Calculated properties

compound & symmetry & system & theory & d$_{NN}$(Cd–Sb) at q = 0 [Å] & Cd off-site displacement, q = 0 [Å] & d$_{NN}$(Cd–Sb) at q = -1 [Å] & Cd off-site displacement, q = -1 [Å] \\
\hline
AlSb & F-43m & Cd on the Al site & DD-RSH-CAM & 2.74 & 0.08 & 2.76 & 0.02 \\